With DFT (r2SCAN), we obtain for VNi7Sb2As2 [I4/mmm] a Fermi-level DOS including spin-orbit effects of 0.57 per eV per atom.
With DFT (r2SCAN), we obtain for CsLuF4 [Cmcm] a calculated E_gap of 6.29 eV.
With DFT (r2SCAN), we obtain for NdAu2In4 [Pnma] a product of resistivity and electron mean free path along the least favourable axis of 48.3 ×10⁻¹⁶ Ω m².
Calculations on LuTeI [P3m1] with r²SCAN shifted to the HSE06 gap + spin-orbit coupling yield an ordinary refractive index at 589 nm of 2.78 and an index of refraction along c at a wavelength of 589 nm of 2.50.
With r²SCAN+rVV10, we obtain for C16H20O [P-1] an E_f of -0.12 eV atom⁻¹.
Calculations on Pd2OF2 [P1] with hybrid DFT (HSE06) yield a calculated minimum direct band gap of 1.50 eV, a calculated energy gap including spin-orbit interaction of 1.28 eV and a calculated smallest direct gap including spin–orbit coupling (SOC) of 1.48 eV.
Calculations on LiBa2CuH6 [Fm-3m] with DFT (r2SCAN) yield an average volume per atom of 12.4 A^3/atom.
With DFT (r2SCAN), we obtain for InGa5Al [P4/mmm] a number of electrons in occupied 4p states per Ga atom of 1.9, an occupied Ga 4p band center relative to the Fermi level of -4.25 eV, a number of electrons in occupied 3p states per Al atom of 1.8 and an occupied Al 3p band center relative to the Fermi level of -5.09 eV.